Computed values

With r²SCAN, we obtain for ZrRuSi (Ima2) a computed E_gap of 0.00 eV. In the lab, ZrRuSi (Fe2P type, P-62m) shows a band gap of 0 eV (a metal, no gap).
With HSE06+D3, we obtain for ScSb3Se4TeS (Pm) (at 4.5 gigapascals) a lattice constant a of 6.839 Å, a b of 3.888 Å, a length of lattice vector c of 9.489 Å, a theoretical density of 6.014 g/cm^3, an average nearest-neighbor distance of 2.662 Å and a shortest center-to-vertex distance in the Sc coordination polyhedron of 2.677 Å.
With PET-OMat-S (machine-learned potential), we obtain for Ti5Rh4Al (P4/mmm) a formation energy of -0.64 eV atom⁻¹.
Calculations on C8H18N2O4 (C2/m) (at 2 GPa) with vdW-DF (remark: doubtful) yield a directional harmonic mean hole mass ⟨1/mh*⟩⁻¹ of 4.015 m0.